Computed values

r2SCAN+rVV10 gives substitutional iron on the cobalt site (Fe_Co) in Co2AlSi2 [P-3m1, no. 164] (1 in 18) a near-Fermi-level density of states (DOS, window half-width ≈ 0.4 eV) of 0.367 states/eV per atom.